{"formula": "rhombohedral BeS2Zn", "sg": "R3m", "xc": "HSE06+D3", "ε(0)": 7.6}
{"formula": "YPtBi", "sg": "F-43m", "xc": "PBEsol", "shear modulus μ [GPa]": 46, "Young's modulus (Y) [GPa]": 120}
{"formula": "tetragonal CuIn5S4Se4", "sg": "P-42m", "xc": "r2SCAN+rVV10", "ΔEf [eV atom⁻¹]": -0.66}
{"formula": "Sm2PdAs2", "sg": "P63/mmc", "xc": "r2SCAN", "ρph(300 K) along the best-conducting direction (r2SCAN) [μΩ cm]": 88.55}
{"formula": "orthorhombic Ca3Pr3Si4", "sg": "Amm2", "xc": "r2SCAN", "K0 [GPa]": 57}
{"formula": "kesterite-type CZGeS", "xc": "Boltzmann equation in r2SCAN", "coherence fraction κC/(κP + κC) at room temperature from r2SCAN BTE calculations [%]": 1.72, "ratio of κL in the most conductive direction to that in the least conductive at room temperature (Boltzmann transport, r²SCAN)": 1.02, "lattice thermal conductivity along the least conductive direction at room temperature (BTE, r2SCAN) [W/m·K]": 8.15, "average phonon broadening relative to mode frequency at room temperature from the BTE with the r2SCAN functional [%]": 2.90, "average κL at room temperature (BTE, r2SCAN) [W/m·K]": 8.24}
{"formula": "monoclinic dicopper telluride", "sg": "C2/m", "case": "temperature: 40", "xc": "Boltzmann equation in r2SCAN+rVV10", "average phonon broadening relative to mode frequency at 40 K from the BTE with the r2SCAN functional [%]": 0.36, "coherence fraction κC/(κP + κC) at 40 K from r2SCAN BTE calculations [%]": 0.10}
{"formula": "monoclinic Al2BeN4Si", "sg": "Pc", "case": "temperature: 300, grain: 20", "xc": "HSE06", "highest principal lattice thermal conductivity at room temperature from the Peierls–Boltzmann equation with the HSE06 hybrid functional [W/m·K]": 128.89, "direction-averaged LTC in the isotopically pure limit at room temperature (phonon BTE at the HSE06 level) [W/m·K]": 120.69, "4-phonon scattering normalised by total scattering for heat-transporting modes at room temperature (phonon Boltzmann equation, HSE06 hybrid DFT) [%]": 1.5, "κ-weighted median phonon MFP (HSE06, BTE, 300 K) [nm]": 249.4, "lattice thermal conductivity along the a axis at room temperature from the Boltzmann transport equation with HSE06 [W/m·K]": 127.58, "BTE-calculated LTC along the b axis at room temperature using HSE06 [W/m·K]": 106.15}
{"formula": "rhombohedral lithium metaantimonate", "sg": "R3c", "xc": "r2SCAN", "calculated density [g/cc]": 5.74, "E_hull (compound itself excluded from the hull) [meV atom⁻¹]": 20, "E_coh per atom [eV atom⁻¹]": 4.36}
{"formula": "BaHg", "sg": "Pm-3m", "case": "(221) surface", "xc": "r2SCAN", "surface formation energy [J/m²]": 0.51}
{"formula": "rhombohedral Ni4O8Sr", "sg": "R-3m", "xc": "Meep, on r2SCAN+U with the gap of HSE06", "WGP ER (λ = 193 nm) [dB]": 10.7, "WGP transmission T (λ = 193 nm) [%]": 24}
{"formula": "rhombohedral gallium monotelluride", "sg": "R-3m", "xc": "G0W0@r2SCAN (with r2SCAN's spin-orbit coupling added)", "computed smallest direct gap from G0W0 with spin-orbit coupling [eV]": 1.44, "lowest direct bandgap relative to the fundamental bandgap (one-shot GW with spin-orbit interaction) [eV]": 0.75}
{"formula": "cubic germanium(IV) selenide", "sg": "Fd-3m", "xc": "r2SCAN", "ΔEf [eV atom⁻¹]": -0.13, "experiment": "GeSe2 (phase not stated): formation enthalpy = -0.322 eV/atom (single crystal, 298.15 K, mean of two discrepant calorimetric methods, uncertainty 12 kJ/mol, fluorine combustion)"}
{"formula": "tetragonal C4Hf4Zr", "sg": "I4/m", "xc": "r2SCAN", "calculated density [g/cc]": 11.21, "E_hull (compound itself excluded from the hull) [meV atom⁻¹]": 28, "E_coh per atom [eV atom⁻¹]": 7.83, "N(EF) [per eV per atom]": 0.21}
{"formula": "rhombohedral Ca3MnNiO6(11-23) slab", "sg": "R-3c", "xc": "r2SCAN", "surface formation energy [J/m²]": 1.36}
{"formula": "tetragonal K5Te3", "sg": "I4/m", "xc": "r2SCAN+rVV10", "magnetic moment [Bohr magnetons per atom]": 0.00}
{"formula": "tetragonal Ba2In7Zn", "sg": "P4mm", "xc": "r2SCAN+rVV10, for the best-conducting or the mean polarisation", "remark": "above a zero of ε1 at 1.29 eV that is too damped to count", "lowest plasmon excitation energy (polarization-averaged or polarized along the best-conducting direction) [eV]": 10.66}
{"formula": "perovskite gadolinium manganite(100) slab", "xc": "r2SCAN", "surface formation energy [J/m²]": 1.10}
{"formula": "CdCN2", "sg": "R-3m", "xc": "HSE06", "computed VBM–CBM gap [eV]": 3.65}
{"formula": "V4Ga2N", "sg": "I41/amd", "xc": "G0W0@r2SCAN", "hot-electron lifetime at 2 eV (G0W0) [fs]": 3.5, "G0W0 electron inelastic scattering length at 2 eV [nm]": 0.5, "G0W0 electron inelastic scattering length at 5 eV [nm]": 0.3, "G0W0 quasiparticle lifetime of holes 2 eV below the Fermi level [fs]": 3.4, "hole λ_inel (2 eV, G₀W₀) [nm]": 0.5}
{"formula": "Sc5SbSe5", "sg": "Cm", "case": "spin-orbit: if heavy", "xc": "the bands' velocities (r2SCAN, with PBEsol's spin-orbit correction)", "ħω_p (r²SCAN) [eV]": 3.49}
{"formula": "trigonal AuPdTe4", "sg": "P-3m1", "xc": "r2SCAN", "volume [Å³ per atom]": 25.4}
{"formula": "orthorhombic LuMnSi", "sg": "Pnma", "xc": "r2SCAN+rVV10", "magnetic moment [Bohr magnetons per atom]": 0.00}
{"formula": "monoclinic SbTb5Te5", "sg": "C2/m", "xc": "isotropic Eliashberg theory in r2SCAN", "superconducting critical temperature Tc (isotropic Migdal–Eliashberg, r2SCAN) [K]": 0.0}